Simulation summary

r2SCAN+rVV10 predicts that MnFePd3Ni3 in #99 has an electronic DOS in a window of about ±0.4 eV centered on the Fermi energy of 0.558 states/eV per atom, a spin polarization near EF of -46.93 % and a max. atomic spin moment ms of 4.057 μB.
DFT (r2SCAN) gives a substitutional Ni impurity at the Rh site in RuRhAl2 in #225 (1 of 8 replaced) (remark: doubtful) an electronic DOS in a window of about ±0.4 eV centered on the Fermi energy of 0.310 states/eV per atom.